Calculated properties

Al6Y5La (Immm, no. 71) by r2SCAN → computed energy gap 0.00 eV
Ir2LaSi (Cmcm, no. 63) by r2SCAN → bulk modulus B_0 170 GPa
Pd3Ag2As2 (C2/m) by r2SCAN → real relative permittivity (n² − k²) at 633 nm -6.1, ε″(633 nm) 15
SnZn2Pt9 (P4/mmm, no. 123) by r2SCAN → DOS at the Fermi level (SOC included) 0.76 per eV per atom
rhodium ditelluride (C2/m, no. 12) by r2SCAN → L* 78, a* (CIELAB colour) 0.00, CIELAB b* (+ yellow, − blue) -2, CIELAB chroma C* 2
Ti2NaI6 (C2, no. 5) by r2SCAN+U+rVV10 shifted to the HSE06 gap → computed optical absorption onset relative to E_g 0.10 eV, absorption threshold for vertical transitions at α = 10 μm⁻¹ 1.14 eV, absorption coefficient at 589 nm from direct transitions 2.8 per μm, ideal solar cell efficiency for a 0.5 μm thick absorber with direct absorption only 22.4 %
ZnBeSe2 (Cm) by r2SCAN → nearest-neighbour Be–Se distance 2.23 angstrom, nearest-neighbour Zn–Se distance 2.42 angstrom
BiNa3O4 (P2/c, no. 13) by r2SCAN → effective electron mass at 6° to the ab-plane normal 0.40 m0, electron effective mass along b 0.43 m0, electron effective mass in a direction tilted 6 degrees from the a axis 0.50 m0
Zn2EuSrO2S2 (P3m1, no. 156) by r2SCAN → volume dependence of the magnetic moment, ∂ln m/∂ln V -0.03, bulk modulus (K) 69.4 GPa
CuAgPSe4 (I-4, no. 82) by r2SCAN+rVV10 → unscreened Drude ħω_p 1.92 eV, lowest bare plasma energy over all polarisations 1.69 eV, percentage of solar radiation absorbed by an opaque slab 75 %, visible light transmittance of a 10 nm film 65 %, average interband ε₂ between 800 and 2500 nm 4.0
C3H4N6O2 (P21/c) by r2SCAN+rVV10 → mean net atomic charge of C from Bader analysis 0.76 e, mean net atomic charge of H from Bader analysis 0.12 e, mean net atomic charge of O from Bader analysis -0.49 e, mean net atomic charge of N from Bader analysis -0.30 e
AgIrO3 (P-1) by r2SCAN → 4d orbital population per Ag atom (occupied states) 9.8, centroid of the occupied Ag 4d PDOS (E_F = 0) -2.86 eV, 5d orbital population per Ir atom (occupied states) 6.5, centroid of the occupied Ir 5d PDOS (E_F = 0) -4.25 eV, 2p orbital population per O atom (occupied states) 4.9, centroid of the occupied O 2p PDOS (E_F = 0) -4.76 eV